First-principles data

When Nb2IrCu (P4/mmm) is calculated with SevenNet-0 (machine-learned potential) (remark: doubtful: it relaxed to a cell whose proportions differ from the given one's by over 8%), the elastic constant C44 is 65.24 GPa, the Poisson's ratio (Hill average) is 0.416, the longitudinal speed of sound in a polycrystal is 3.619 km/s, the transverse speed of sound in a polycrystal is 1.369 km/s and the elastic Debye temperature is 184.8 K.